## indium gallium telluride InGaTe5 (I-4), (100) slab, d_slab = 15.9 Å
RPBE results
ionization potential: 5.29 eV

## SiC (P-6m2), sheet, 4 layers
LAK results
remark: doubtful
ionization potential: 5.36 eV
observed: SiC (phase not stated): ionisation energy = 6.5 eV (approximate value)

## InSe (R3m), sheet, 1 layer
HSE06@PBE results
ionization potential: 6.45 eV

## Bi3SbTe6, sheet
PBE+D4 results
ionization potential: 5.26 eV

## Be2CCaS (P3m1), (11-20) slab, d_slab = 5.1 Å
WC results
ionization potential: 3.08 eV

## aluminum vanadium carbide AlVC2 (P63mc), (10-10) slab, d_slab = 5.7 Å
DFT-PBEsol results
ionization potential: 5.22 eV

## SSeTe2Zn4 (P3m1), (11-20) slab, d_slab = 4.1 Å
DFT-PBEsol results
ionization potential: 5.82 eV

## tetragonal zircon bismuth vanadate (I41/amd), (110) slab, d_slab = 7.8 Å
PBE+U results
ionization potential: 7.36 eV